r2SCAN with a full core hole predicts that the O atom (of those within 4 Å) whose 1s level changes most at an O vacancy (charge 0) in non-crystalline In–Ga–Zn oxide with [In]:[Ga]:[Zn] = 1:1:2 (remark: such values missed their lab check; a learned potential made the glass; some sites may ionize in a larger cell; some sites aren't minima in HSE06; some sites include a lasting rearrangement of the glass) has an O K-edge onset shift relative to the same atom without the defect, averaged over 32 sites of -0.16 eV, an edge-onset shift ΔE in the O K-edge absorption spectrum versus the same atom in the defect-free host, lowest of 32 sites of -0.74 eV, an edge-onset shift ΔE in the O K-edge absorption spectrum versus the same atom in the defect-free host, highest of 32 sites of 0.80 eV, a 1σ width of the distribution of O K-edge absorption onset shifts over 32 sites of 0.37 eV, a mean shift of the O K-edge absorption onset for the 4 sites coordinated by 2 Ga and 1 Zn, relative to the same atom in the defect-free structure of -0.14 eV and a mean shift of the O K-edge absorption onset for the 3 sites coordinated by 1 Ga and 3 Zn, relative to the same atom in the defect-free structure of -0.10 eV.
optB88-vdW//rev-vdW-DF2 gives the reaction SiCH3* → CH3* + Si* on Si-terminated HfSi(210) (axes b < c < a) (remark: the same calculation in rev-vdW-DF2 missed its lab check) an activation barrier relative to the adsorbed reactant of 0.68 eV.
transition-state theory on r2SCAN+rVV10 with PBEsol's prefactor gives a single Zr adatom at an A step (with a square microfacet) of Ru(0001) (remark: this method missed its lab check on barriers; the slab's magnetism may be an artefact) a hopping rate per path for step descent at 25 °C of 12 s⁻¹, a hopping rate per path for step descent at 100 °C of 2100 s⁻¹, a hopping rate per path for step descent at 250 °C of 800000 s⁻¹ and a hopping rate per path for step descent at 400 °C of 2.1e+07 s⁻¹.
r2SCAN molecular dynamics predicts that one impact of a neutral 75 eV Ar atom on bare silicon (100) with p(2×2) dimer buckling (impinging along the normal, 0.1 Å off the middle of the widest gap between top atoms, lateral distances 2.00 Å to Si sitting 1.4 Å below the top and 0.10 Å to Si sitting 2.7 Å below the top, 0 K slab, depths referenced to the host's top atom (positive below, negative above)) (remark: one trajectory, not a mean) has a distance from the projectile to the nearest atom at 0.7 fs of 3.79 Å, a distance from the projectile to the nearest atom at 4.1 fs of 3.46 Å, a distance from the projectile to the nearest atom at 7.5 fs of 3.06 Å, a distance from the projectile to the nearest atom at 10.9 fs of 2.61 Å, a distance from the projectile to the nearest atom at 14.4 fs of 2.25 Å and a distance from the projectile to the nearest atom at 18 fs of 1.64 Å.